DFT results

Ba4Cu (Pm-3m) by SevenNet-0 (machine-learned potential) → G_VRH 5.50 GPa, Young's modulus (Voigt–Reuss–Hill average) 14.76 GPa, elastic stiffness constant C11 24.26 GPa, elastic stiffness constant C12 11.13 GPa, elastic stiffness constant C44 4.89 GPa, Poisson's ratio ν_H in the Hill approximation 0.341
CsPbO6I (P312) by DFT (PBEsol) (remark: without LO-TO splitting) → highest Γ-point phonon frequency 649 cm⁻¹